We ran r2SCAN+rVV10 on InAlS$_3$ (Cmc2$_1$, no. 36) (600 K) and found that its percentage ratio of third-order to harmonic forces under classical thermal sampling is 23, its percentage contribution of four-phonon processes to the scattering of heat-carrying phonons is 14 and its off-diagonal contribution to lattice thermal conductivity in percent is 16. When Na$_3$Mn$_2$SbO$_6$ (C2/m, no. 12) (600 K) is calculated with r2SCAN+U, the percentage ratio of third-order to harmonic forces under classical thermal sampling is 25, the percentage contribution of four-phonon processes to the scattering of heat-carrying phonons is 15 and the off-diagonal contribution to lattice thermal conductivity in percent is 18. We ran r2SCAN meta-GGA on Ba$_3$In$_2$O$_6$ (I4/mmm, no. 139) (300 K) and found that its Λ$_{median}$ of heat-carrying phonons is 12 nm, its κ-weighted median phonon speed is 2.4 km s⁻¹ and its median heat-carrier lifetime is 5.2 ps. We ran r2SCAN meta-GGA on Zn2VN3 (Cmc21) and found that its mean longitudinal optical phonon energy is 78 meV.